Calculated properties

When Y2AlSn2 [Immm] is calculated with r²SCAN, the mean net atomic charge of Y from Bader analysis is 1.55 e, the mean net atomic charge of Al from Bader analysis is 0.19 e and the mean net atomic charge of Sn from Bader analysis is -1.64 e.
We ran HSE on InCr5S8 [P1] and found that its theoretical electronic band gap is 1.66 eV.